HSE run on LaOTeSe2 in P4/nmm finished: calculated band gap with spin-orbit coupling = 0.00 eV
r²SCAN run on Ta4NbW4 in I4/mmm finished: interband ε2 (3 eV) = 19, interband ε2 (5 eV) = 18